## clean (100) surface of germanium with p(2×2) ordering of buckled dimers, Si atom (bonded to 3 H and N; one of 3 alike) of intact adsorbed trisilylamine, coverage = 0.78/nm2
r2SCAN ΔSCF on r2SCAN+rVV10 geometries results
remark: its lab check passed, but had no case like this; at best metastable, as a reacted form is lower
core-level Si 2p3/2 binding energy (from the vacuum level of the adsorbate-free surface, calibrated to one measured line): 106.44 eV

## bare β-Ga2O3(010), Si atom (in H5Si2; bonded to 2 H and Si, and to O of the surface) of reacted Si2H6 (split into H5Si2 (on O) and H (on Ga)), coverage 0.73 per nm²
r2SCAN ΔSCF on r2SCAN+rVV10 geometries results
remark: its lab check passed, but had no case like this; the surface is metastable, as it has a lower form; other products may be lower
core-level Si 2p3/2 binding energy (from the vacuum level of the adsorbate-free surface, calibrated to one measured line): 107.14 eV

## clean diamond C(100)(2×1), symmetric-dimer reconstruction, Si atom (in SiH3; bonded to 3 H, and to C of the surface) of reacted SiH4 (split into SiH3 (on C) and H (on C)), coverage = 0.99/nm2
PBEsol ΔSCF on r2SCAN+rVV10 geometries results
remark: its lab check passed, but had no case like this; other products may be lower
core-level Si 2p3/2 binding energy (from the vacuum level of the adsorbate-free surface, calibrated to one measured line): 105.90 eV

## Si(100)-(2×1), with one H on each dimer atom, surface Si atom (bonded to 4 Si, and to Ni of the adsorbate; 1.1 Å below the adsorbate-free surface's top heavy atom) beside the adsorbed product of the step Si-H* + Ni(acac)2 → Si-Ni(acac)* + Hacac, coverage 0.85 per nm²
HSE06 ΔSCF on r2SCAN+rVV10 geometries results
remark: its lab check passed, but had no case like this; the product may have lower forms
core-level Si 2p3/2 binding energy (from the vacuum level of the adsorbate-free surface, calibrated to one measured line): 103.97 eV
core-level Si 2p3/2 binding-energy shift (relative to the substrate's own line): 0.06 eV

## clean β-Si<sub>3</sub>N<sub>4</sub>(0001) surface, Si atom (in SiH3; bonded to 3 H, and to N of the surface) of reacted Si2H6 (split into SiH2 (on N and Si), H (on Si) and SiH3 (on N and Si)), coverage = 0.67/nm2
PBEsol ΔSCF on r2SCAN+rVV10 geometries results
remark: its lab check passed, but had no case like this; the surface is metastable, as it has a lower form; other products may be lower
core-level Si 2p3/2 binding energy (from the vacuum level of the adsorbate-free surface, calibrated to one measured line): 107.28 eV
core-level Si 2p3/2 binding-energy shift (relative to the substrate's own line): 0.55 eV

## surface-hydroxylated m-HfO<sub>2</sub>(-111) (2.3 OH_t and 2.3 OH_br per nm²), Si atom (bonded to 2 H and 2 N, and to O of the surface) of intact adsorbed SiH2(NEt2)2, coverage = 0.57/nm2
HSE06 ΔSCF on r2SCAN+rVV10 geometries results
remark: its lab check passed, but had no case like this
core-level Si 2p3/2 binding energy (from the vacuum level of the adsorbate-free surface, calibrated to one measured line): 105.77 eV

## Si0.5Ge0.5(100)-(2×1), with one Cl on each dimer atom, surface Si atom (bonded to Cl, Si and 2 Ge, and to N of the adsorbate; 1.9 Å below the adsorbate-free surface's top heavy atom) beside intact adsorbed aniline, coverage 0.82 per nm²
PBEsol ΔSCF on r2SCAN+rVV10 geometries results
remark: one random arrangement of the alloy
core-level Si 2p3/2 binding energy (from the vacuum level of the adsorbate-free surface, calibrated to one measured line): 106.49 eV
core-level Si 2p3/2 binding-energy shift (relative to the substrate's own line): 1.12 eV

## clean (001)-oriented C54 TiSi<sub>2</sub> surface, surface Si atom (bonded to 2 Si and 4 Ti, and to Si of the adsorbate; 0.1 Å above the adsorbate-free surface's top heavy atom; one of 2 alike) beside intact adsorbed SiF2, coverage = 0.64/nm2
PBEsol ΔSCF on r2SCAN+rVV10 geometries results
remark: its lab check passed, but had no case like this; the thin slab distorts; the surface is metastable, as it has a lower form; a bond of the surface opens
core-level Si 2p3/2 binding energy (from the Fermi level, calibrated to one measured line): 99.23 eV
core-level Si 2p3/2 binding-energy shift (relative to the substrate's own line): 0.07 eV